## Si(111):F with one F per top Si, etch step (*Si)SiF3 + Cl(g) → *Si• + SiClF3(g) (Cl• breaking the last Si-Si back bond; once the site has reacted with 2 F2), A = 1.15 nm² per surface cell
transition-state theory on HSE06-D3(BJ)//r²SCAN+rVV10 with a ωB97M-V cluster correction results
remark: r2SCAN+rVV10 missed its lab check on barriers; an adsorbed atom starts beneath the surface; its electronic state is in doubt; semilocal DFT tends to lower or remove radicals' barriers; without the halogen atom's spin-orbit coupling
log10(rate/s⁻¹) per free site, from the gas at 1 Torr and 25 °C: -0.8
log10(rate/s⁻¹) per free site, from the gas at 1 Torr and 250 °C: 1.4
log10(rate/s⁻¹) per free site, from the gas at 1 Torr and 600 °C: 2.7

## hydroxylated α-cristobalite SiO2(101) (single silanols, 4.9 OH/nm²), reaction O-Si(OEt)3* + NH2 → O-Si(OEt)2(OCHMe)* + NH3 (hydrogen abstraction by a radical; following O-H* + Si(OEt)4 → O-Si(OEt)3* + EtOH; the grafted Si is bonded to one O of the surface), lateral cell size 1.63 nm²
transition-state theory on HSE06-D3(BJ)//r²SCAN+rVV10 with a CCSD(T) cluster correction results
remark: not checked against measurements; depends by tenths of an eV on whether the radical is hydrogen-bonded; depends on whether the radical takes a hydrogen bond
log10(r/s⁻¹) per free site from the gas at 1 Torr and 100 °C: -1.3
log10(r/s⁻¹) per free site from the gas at 1 Torr and 200 °C: -0.4
log10(r/s⁻¹) per free site from the gas at 1 Torr and 300 °C: 0.2
log10(r/s⁻¹) per free site from the gas at 1 Torr and 400 °C: 0.7
log10(k/s⁻¹) from the adsorbed state at 100 °C: 5.3